{"compound": "amorphous SiO2 with 4.1 OH per nm²", "system": "band of the Si-O stretch of O bonded to Hf and Si (mixed with the symmetric Hf-O stretch of O bonded to Hf and Si; motion of the slab's own bonds; the higher in wavenumber of 2 such; one mode per cell) at the reacting site after the step (O)2HfCl2* + H2O → (O)2HfCl(OH)* + HCl (earlier: HfCl4 binds at O-H and loses Cl as HCl, then the grafted group loses Cl as HCl to another O-H), 1.5 nm² cell", "method": "HSE06-D3(BJ)", "remark": "one small patch, and a learned potential made the glass; the product may have lower forms", "d_avg of the bonds involved in the stretching mode [angstrom]": 1.590}